Computed values

tetragonal BaZn2Sb2 in P4/nmm, (100)-oriented surface, 5.0-Å-thick slab by PBEsol → surface energy 0.49 J/m²
monoclinic ordered Cd0.25Zn0.75S0.75Te0.25 in Cm, (010)-oriented surface, 5.9-Å-thick slab by HSE06 → calculated smallest direct gap 3.045 eV
tetragonal La2PdZnAs2O2 in P-4m2 by r²SCAN → lattice constant a 4.092 Å, lattice constant c 8.983 Å
tetragonal Co2HfSi2 in I4/mmm, substitutional gallium impurity at the silicon site (Ga(Si)), sublattice concentration 1/10 by r²SCAN → substitution energy 1.16 eV
AgCd2AlS4 in I-42m, (100) surface, 14.3 Å film by r²SCAN → ionization potential 6.56 eV
tetragonal ScPtPdZn in I-4m2, (100)-oriented surface, 8.2-Å-thick slab by r²SCAN → mean distance to the nearest neighbour 2.664 Å, distance between the film's outermost nuclei 6.604 Å, shortest distance between two atoms 2.622 Å
tetragonal cadmium diarsenide in I4122, substitutional rhenium impurity at the cadmium site (Re(Cd)), sublattice concentration 1/8 by optPBE-vdW (remark: doubtful: the moment doesn't fit the electron count, so bands are partly filled on this k-mesh) → net spin moment of the cell 0.851 μB, largest spin moment on one atom 0.491 μB
orthorhombic V2Pt3Pd in Cmmm, (100)-oriented surface, 7.7-Å-thick slab by r²SCAN → density of states within about 0.2 eV of the Fermi level 1.054 states/eV per atom